Simulation summary

## SnIn2Pd9 [P4/mmm, #123]
r2SCAN results
net magnetic moment μ: 0.00 Bohr magnetons per atom